Computed values

glassy TiSi2O6, one NH3 molecule | rev-vdW-DF2 on r²SCAN+rVV10 geometries (remark: not checked against measurements; a learned potential made the glass; in some cells one of the path's saddles is unconfirmed, so the barrier may be too low, or a lower path may be missing, or counted from a lower form of the glass) | median permeation activation energy EP (5 cells, maximum along the most favorable pathway through the glass, measured from the free gas): 0.48 eV | activation energy for diffusion, from the most stable site to the top of the easiest path through the glass (median of 5 cells): 1.47 eV
a-SiO2 (normal density, bond-switching model), one NO molecule, at one cell's bottleneck, in a ring of 7 Si and 7 O atoms, centred 2.33 Å from the nearest atom of the undisturbed glass, closest contact N to O 2.56 Å | PBE0-D3(BJ) on r²SCAN+rVV10 geometries (remark: not checked against measurements; the glass is a bond-switching model; the search can miss sites where the gas takes an electron or reacts) | overall permeation barrier along the optimal minimum-energy path (MEP) through the glass, referenced to the isolated gas species: 0.57 eV | diffusion barrier (highest point on the lowest-barrier path through the glass, relative to the lowest-energy site): 0.82 eV